Calculated properties

We ran PBEsol on Fe5CoNi4 [P4/mmm] and found that its cell parameter a is 2.470 angstrom and its unit-cell parameter c is 17.64 angstrom.
When SrCoAsO6 [P312] is calculated with HSE06, the cell parameter a is 4.857 angstrom and the unit-cell parameter c is 5.411 angstrom.
We ran SOGGA on Ti2V4Co5Ir [Imm2] and found that its magnetic moment is 0.76 μB per atom.
When the (010) surface of Ti2V2C3 [C2/m] (7.5 Å film) is calculated with HSE06, the density of states N(E) averaged over approximately E_F ± 0.2 eV is 0.264 states/eV per atom.
We ran r2SCAN on CoNi2Te2(010) [Ibam] (film 5.2 angstroms in thickness) and found that its density of states N(E) averaged over approximately E_F ± 0.2 eV is 1.118 states/eV per atom.
We ran LDA on AuBi2As [R3m] and found that its density of states N(E) averaged over approximately E_F ± 0.4 eV is 0.435 states/eV per atom.
Measurements on V (Im-3m) find a work function of 4.12 eV (thermionic). We ran r2SCAN on the (111) surface of V [Im-3m] (16.2 Å film) and found that its work function is 3.90 eV.
When RhPSe(110) [P213] (film 8.2 angstroms in thickness) is calculated with SevenNet-l3i5 (machine-learned potential), the γ_surf is 1.23 J/m².
We ran HSEsol on VPd11(010) [Cmmm] (film 11.6 angstroms in thickness) and found that its work function is 5.06 eV.
When a neutral S-on-Bi antisite in Ta3Bi2S6 [P63/mcm] (44-atom cell) is calculated with r2SCAN, the density of states N(E) averaged over approximately E_F ± 0.4 eV is 0.325 states/eV per atom.
When a neutral Pd vacancy defect (site 1 of 5) in Pd12NiSn3 [P4/mmm] (32-site supercell, all Δμ = 0 relative to the elemental phases) is calculated with r2SCAN, the formation energy is 0.81 eV.
When a P-for-Sb substitution (site 1 of 2) in Zr2TiNi4Sb4 [I-42m] (on 1 of 12 sublattice sites) is calculated with HSE06, the calculated largest gap near E_F is 0.762 eV and the calculated energy gap between occupied and unoccupied states is 0.762 eV.
We ran TM on Pb2SeTe(100) [Pmn21] (film 11.4 angstroms in thickness) and found that its ionization potential is 4.63 eV.
When ScPO3 [R3m] is calculated with PBEsol, the m_h* (harmonic average over directions) is 8.684 m_e, the isotropic shear modulus μ (Hill approximation) is 25.40 GPa, the isotropic Young's modulus in the Voigt–Reuss–Hill (VRH) scheme is 69.80 GPa, the elastic stiffness constant C11 is 185.8 GPa, the elastic stiffness constant C12 is 123.0 GPa and the elastic stiffness constant C13 is 66.14 GPa.
We ran HSE06 on FeRu3P4 [C2] and found that its ΔH_f is -0.30 eV per atom.
We ran PET-OMAD-S (machine-learned potential) on the (100) surface of Ag2H2F5 [Immm] (7.1 Å film) and found that its γ_surf is 0.34 J/m².